rhombohedral Pt6SnPb5 in R32, -1.5% biaxial strain in the (0001) plane / DFT (PBEsol) / average DOS within approximately ±0.4 eV of the Fermi level 0.442 states/eV per atom / elastic strain energy 6.546 meV/atom / ⟨σ∥⟩ (tension positive) -3.254 GPa
hexagonal SrPtAs in P-6m2 / rSCAN / formation energy from the elements -1.13 eV atom⁻¹